First-principles data

Calculations on orthorhombic CuRuF₅ in Imm2 with r²SCAN yield a log-log slope of magnetic moment versus volume of 0.01 and a bulk modulus −V(∂P/∂V) of 61.8 GPa.

Calculations on YMg2Co in P-1 with r²SCAN yield a log-log slope of magnetic moment versus volume of 1.74 and a bulk modulus −V(∂P/∂V) of 48.5 GPa.

With r²SCAN, we obtain for monoclinic Y₂CoZn₂ in C2/m a log-log slope of magnetic moment versus volume of 1.59 and a bulk modulus −V(∂P/∂V) of 68.8 GPa.

With r²SCAN, we obtain for trigonal Fe₂Zn in P3̄m1 a log-log slope of magnetic moment versus volume of 0.76 and a bulk modulus −V(∂P/∂V) of 147 GPa.